Computed values

| Compound | System | Functional | Remark | Minimum Nb–O interatomic distance in charge state 0 [Å] | Magnitude of the Nb displacement from its lattice site for defect charge 0 [Å] |
|---|---|---|---|---|---|
| rutile germanium oxide | niobium substitutional on germanium (NbGe) | r2SCAN | this charge state isn't settled | 1.98 | 0.00 |